With r²SCAN, we obtain for Ta7Nb11Te24 (space group P2/m) a spin polarisation of the current, negative for the minority spin of -8 %, a lowest plasma frequency of any direction of 1.27 eV, a highest plasma frequency in r2SCAN of 2.22 eV, a resistivity times mean free path of 39.9 10⁻¹⁶ Ω m², a resistivity times mean free path, along the best axis of 28.1 10⁻¹⁶ Ω m² and a resistivity times mean free path, along the worst axis of 77.9 10⁻¹⁶ Ω m².
With r²SCAN, we obtain for Co3GeSi5 (space group P3m1) a spin polarisation of the current, negative for the minority spin of 0.00 %.
Calculations on Sc2HfTi6 (space group P6/mmm) with r²SCAN yield a spin polarisation of the current, negative for the minority spin of 0.00 %, a lowest plasma frequency of any direction of 2.28 eV, a highest plasma frequency of any direction of 3.18 eV, a resistivity times mean free path of 21.9 10⁻¹⁶ Ω m², a resistivity times mean free path, along the best axis of 15.6 10⁻¹⁶ Ω m² and a resistivity times mean free path, along the worst axis of 27.5 10⁻¹⁶ Ω m².
With r²SCAN, we obtain for Ti3Ge (space group Cmcm) a spin polarisation of the current, negative for the minority spin of 0.00 %, a lowest plasma frequency of any direction of 1.65 eV, a highest plasma frequency of any direction of 1.87 eV, a resistivity times mean free path of 34.9 10⁻¹⁶ Ω m², a resistivity times mean free path, along the best axis of 31.4 10⁻¹⁶ Ω m² and a resistivity times mean free path, along the worst axis of 41.3 10⁻¹⁶ Ω m².
Calculations on In3S4 (space group R-3m) with r²SCAN yield a spin polarisation of the current, negative for the minority spin of 0.00 %, a lowest plasma frequency of any direction of 0.87 eV, a highest plasma frequency of any direction of 4.08 eV, a resistivity times mean free path of 36.8 10⁻¹⁶ Ω m², a resistivity times mean free path, along the best axis of 25.3 10⁻¹⁶ Ω m² and a resistivity times mean free path, along the worst axis of 424.4 10⁻¹⁶ Ω m².
With r²SCAN, we obtain for GeAs3 (space group R-3m) a spin polarisation of the current, negative for the minority spin of 0.00 %, a lowest plasma frequency of any direction of 4.24 eV, a highest plasma frequency of any direction of 4.81 eV, a resistivity times mean free path of 22.2 10⁻¹⁶ Ω m², a resistivity times mean free path, along the best axis of 18.4 10⁻¹⁶ Ω m² and a resistivity times mean free path, along the worst axis of 24.7 10⁻¹⁶ Ω m².
Calculations on Cd2Hg (space group I4/mmm) with r²SCAN+rVV10 yield a spin polarisation of the current, negative for the minority spin of 0.00 %, a root-mean-square Fermi velocity of 14.00 10⁵ m/s, a lowest plasma frequency of any direction of 7.77 eV, a resistivity times mean free path of 11.0 10⁻¹⁶ Ω m², a resistivity times mean free path, along the best axis of 10.9 10⁻¹⁶ Ω m² and a resistivity times mean free path, along the worst axis of 11.3 10⁻¹⁶ Ω m².
Calculations on Mo3CsO9 (space group P6/mmm) with r²SCAN+rVV10 yield a spin polarisation of the current, negative for the minority spin of 0.00 %, a root-mean-square Fermi velocity of 7.71 10⁵ m/s, a lowest plasma frequency of any direction of 2.80 eV, a resistivity times mean free path of 31.3 10⁻¹⁶ Ω m², a resistivity times mean free path, along the best axis of 18.3 10⁻¹⁶ Ω m² and a resistivity times mean free path, along the worst axis of 48.5 10⁻¹⁶ Ω m².
Calculations on Ta2Ge (space group Pnma) with r²SCAN yield a spin polarisation of the current, negative for the minority spin of 0.00 %, a lowest plasma frequency of any direction of 2.64 eV, a highest plasma frequency of any direction of 3.60 eV, a resistivity times mean free path of 22.7 10⁻¹⁶ Ω m², a resistivity times mean free path, along the best axis of 19.2 10⁻¹⁶ Ω m² and a resistivity times mean free path, along the worst axis of 32.3 10⁻¹⁶ Ω m².
Calculations on AlB2-type MgB2 with r²SCAN yield a spin polarisation of the current, negative for the minority spin of 0.00 %, a lowest plasma frequency of any direction of 6.74 eV, a highest plasma frequency of any direction of 7.29 eV, a resistivity times mean free path of 9.3 10⁻¹⁶ Ω m², a resistivity times mean free path, along the best axis of 8.6 10⁻¹⁶ Ω m² and a resistivity times mean free path, along the worst axis of 11.2 10⁻¹⁶ Ω m².
Calculations on Ti3Sn (space group Cmcm) with r²SCAN yield a spin polarisation of the current, negative for the minority spin of 0.00 %, a lowest plasma frequency of any direction of 1.34 eV, a highest plasma frequency of any direction of 1.98 eV, a resistivity times mean free path of 34.2 10⁻¹⁶ Ω m², a resistivity times mean free path, along the best axis of 27.1 10⁻¹⁶ Ω m² and a resistivity times mean free path, along the worst axis of 56.5 10⁻¹⁶ Ω m².
With r²SCAN, we obtain for HgAg3 (space group Pm-3m) a spin polarisation of the current, negative for the minority spin of 0.00 %, a lowest plasma frequency of any direction of 8.19 eV, a highest plasma frequency of any direction of 8.19 eV, a resistivity times mean free path of 10.0 10⁻¹⁶ Ω m², a resistivity times mean free path, along the best axis of 10.0 10⁻¹⁶ Ω m² and a resistivity times mean free path, along the worst axis of 10.0 10⁻¹⁶ Ω m².
With r²SCAN, we obtain for AlB2 (space group I41/amd) a spin polarisation of the current, negative for the minority spin of 0.00 %, a lowest plasma frequency of any direction of 7.06 eV, a highest plasma frequency of any direction of 8.22 eV, a resistivity times mean free path of 9.9 10⁻¹⁶ Ω m², a resistivity times mean free path, along the best axis of 8.9 10⁻¹⁶ Ω m² and a resistivity times mean free path, along the worst axis of 12.5 10⁻¹⁶ Ω m².
Calculations on L12 TiAl3 (space group Pm-3m) with r²SCAN yield a spin polarisation of the current, negative for the minority spin of 0.00 %, a lowest plasma frequency of any direction of 6.05 eV, a highest plasma frequency of any direction of 6.05 eV, a resistivity times mean free path of 9.4 10⁻¹⁶ Ω m², a resistivity times mean free path, along the best axis of 9.4 10⁻¹⁶ Ω m² and a resistivity times mean free path, along the worst axis of 9.4 10⁻¹⁶ Ω m².
Calculations on BiBa3N6 (space group Pm-3) with r²SCAN yield a spin polarisation of the current, negative for the minority spin of 0.00 %, a lowest plasma frequency of any direction of 0.89 eV, a highest plasma frequency of any direction of 0.89 eV, a resistivity times mean free path of 89.4 10⁻¹⁶ Ω m², a resistivity times mean free path, along the best axis of 89.4 10⁻¹⁶ Ω m² and a resistivity times mean free path, along the worst axis of 89.4 10⁻¹⁶ Ω m².
Calculations on CuPd2Ti3O (space group Fd-3m) with r²SCAN yield a spin polarisation of the current, negative for the minority spin of 0.00 %, a lowest plasma frequency of any direction of 2.33 eV, a highest plasma frequency of any direction of 2.33 eV, a resistivity times mean free path of 19.3 10⁻¹⁶ Ω m², a resistivity times mean free path, along the best axis of 19.3 10⁻¹⁶ Ω m² and a resistivity times mean free path, along the worst axis of 19.3 10⁻¹⁶ Ω m².